protactinium tin germanide Pa2Sn5Ge in No. 123; DFT-r2SCAN; crystal density 9.77 g/cm3; E_hull (compound itself excluded from the hull) 25 meV atom⁻¹; atomisation energy per atom 4.39 eV atom⁻¹; electronic DOS g(EF) 0.75 per eV per atom
cerium manganese carbide Ce3MnC3 in No. 63; DFT-r2SCAN; crystal density 7.29 g/cm3; E_hull (compound itself excluded from the hull) 26 meV atom⁻¹; atomisation energy per atom 5.71 eV atom⁻¹; electronic DOS g(EF) 0.73 per eV per atom
titanium tin oxide TiSn5O3 in No. 4; DFT-r2SCAN; crystal density 5.27 g/cm3; E_hull (compound itself excluded from the hull) 127 meV atom⁻¹; atomisation energy per atom 4.57 eV atom⁻¹; electronic DOS g(EF) 0.00 per eV per atom
Co2Ti9N2I5 in No. 115; DFT-r2SCAN; crystal density 4.59 g/cm3; E_hull (compound itself excluded from the hull) 116 meV atom⁻¹; atomisation energy per atom 4.60 eV atom⁻¹; electronic DOS g(EF) 0.34 per eV per atom
hafnium titanium nitride HfTiN in No. 65; DFT-r2SCAN; crystal density 9.64 g/cm3; E_hull (compound itself excluded from the hull) 19 meV atom⁻¹; atomisation energy per atom 6.67 eV atom⁻¹; electronic DOS g(EF) 0.42 per eV per atom
Ta-Nb-Re compound Ta4NbRe3 in No. 123; DFT-PBEsol; crystal density 17.47 g/cm3; E_hull (compound itself excluded from the hull) 17 meV atom⁻¹; electronic DOS g(EF) 0.33 per eV per atom
Ga7BN8 in Cm; DFT-r2SCAN; crystal density 5.98 g/cm3; E_hull (compound itself excluded from the hull) 136 meV atom⁻¹; atomisation energy per atom 4.63 eV atom⁻¹
AgInS2 in P212121; DFT-r2SCAN; crystal density 4.80 g/cm3; atomisation energy per atom 3.33 eV atom⁻¹ [observed: AgInS2 (chalcopyrite, I-42d): density = 5 g/cm³ (X-ray)]
scandium bismuth nitride Sc3BiN in No. 221; DFT-PBEsol; crystal density 6.75 g/cm3; E_hull (compound itself excluded from the hull) 93 meV atom⁻¹; electronic DOS g(EF) 0.79 per eV per atom
Sr3La2O6 in C2/m; DFT-r2SCAN; crystal density 5.15 g/cm3; atomisation energy per atom 5.94 eV atom⁻¹
rubidium iron telluride RbFe3Te3 in No. 11; DFT-r2SCAN; crystal density 5.75 g/cm3; atomisation energy per atom 3.40 eV atom⁻¹
NaPrS2 in P4/mmm; r²SCAN+rVV10; crystal density 3.96 g/cm3; E_hull (compound itself excluded from the hull) 80 meV atom⁻¹